Simulation summary

wurtzite GaN, tungsten replacing gallium (W_Ga), charge +1, spin 1, about C3v symmetry, nucleus: Ga with 4 N at 1.93 to 1.99 Å, 3.16 Å from the atom with the most spin, mean of 3 alike; hybrid DFT (HSE06); quadrupole coupling eQVzz/h of ⁶⁹Ga 16.4 MHz; field-gradient asymmetry η 0.56; net spin on the atom (in its Voronoi cell) 0.014 electrons; net s spin on the atom (in its PAW sphere) 0.007 electrons; net p spin on the atom (in its PAW sphere) 0.007 electrons; net d spin on the atom (in its PAW sphere) 0.002 electrons